First-principles data

gaseous ZnMe2(OMe2) (name: (dimethyl ether)dimethylzinc) was studied in G0W0@ωB97X-D3(BJ)//ωB97X-D3(BJ) (remark: not checked against measurements), where its binding energy of occupied level 8 (counted from the highest, with levels of like energy grouped) equals 14.7 eV, its binding energy of occupied level 9 (counted from the highest, with levels of like energy grouped) equals 15.7 eV, its binding energy of occupied level 10 (counted from the highest, with levels of like energy grouped) equals 16.9 eV, its binding energy of occupied level 11 (counted from the highest, with levels of like energy grouped) equals 16.9 eV, its binding energy of occupied level 12 (counted from the highest, with levels of like energy grouped) equals 17.1 eV and its binding energy of occupied level 13 (counted from the highest, with levels of like energy grouped) equals 21.0 eV.
gaseous TeCl(SMe) (name: chloro(methanethiolato)tellurium) was studied in G0W0@ωB97X-D3(BJ)//ωB97X-D3(BJ) (remark: not checked against measurements), where its binding energy of occupied level 8 (counted from the highest, with levels of like energy grouped) equals 15.4 eV, its binding energy of occupied level 9 (counted from the highest, with levels of like energy grouped) equals 18.7 eV, its binding energy of occupied level 10 (counted from the highest, with levels of like energy grouped) equals 21.6 eV, its binding energy of occupied level 11 (counted from the highest, with levels of like energy grouped) equals 24.6 eV and its binding energy of occupied level 12 (counted from the highest, with levels of like energy grouped) equals 25.1 eV.
gaseous Sn(CH2tBu)Cl3 (name: trichloro(neopentyl)tin) was studied in G0W0@ωB97X-D3(BJ)//ωB97X-D3(BJ) (remark: not checked against measurements), where its binding energy of occupied level 8 (counted from the highest, with levels of like energy grouped) equals 13.5 eV, its binding energy of occupied level 9 (counted from the highest, with levels of like energy grouped) equals 13.8 eV, its binding energy of occupied level 10 (counted from the highest, with levels of like energy grouped) equals 14.4 eV, its binding energy of occupied level 11 (counted from the highest, with levels of like energy grouped) equals 14.9 eV, its binding energy of occupied level 12 (counted from the highest, with levels of like energy grouped) equals 15.6 eV and its binding energy of occupied level 13 (counted from the highest, with levels of like energy grouped) equals 16.2 eV.
Within G0W0@ωB97X-D3(BJ)//ωB97X-D3(BJ), gaseous MgCp(OtBu) (name: (tert-butoxo)(cyclopentadienyl)magnesium) (remark: not checked against measurements) is found to have a binding energy of occupied level 8 (counted from the highest, with levels of like energy grouped) of 13.7 eV, a binding energy of occupied level 9 (counted from the highest, with levels of like energy grouped) of 13.9 eV, a binding energy of occupied level 10 (counted from the highest, with levels of like energy grouped) of 14.9 eV, a binding energy of occupied level 11 (counted from the highest, with levels of like energy grouped) of 15.3 eV, a binding energy of occupied level 12 (counted from the highest, with levels of like energy grouped) of 17.7 eV and a binding energy of occupied level 13 (counted from the highest, with levels of like energy grouped) of 17.8 eV.
Within G0W0@ωB97X-D3(BJ)//ωB97X-D3(BJ), gaseous AlF2I (name: difluoroiodoaluminium) (remark: not checked against measurements) is found to have a binding energy of occupied level 8 (counted from the highest, with levels of like energy grouped) of 36.8 eV.
Within G0W0@ωB97X-D3(BJ)//ωB97X-D3(BJ), gaseous SbO2F (name: fluorodioxoantimony) (remark: not checked against measurements) is found to have a binding energy of occupied level 8 (counted from the highest, with levels of like energy grouped) of 29.6 eV and a binding energy of occupied level 9 (counted from the highest, with levels of like energy grouped) of 37.3 eV.